beryllium silicate (space group I$\bar{4}$) / r²SCAN / formation energy: -2.90 eV per atom; vs experiment: Be2SiO4 (phenacite, R-3): formation enthalpy -2149.3 kJ/mol (298 K)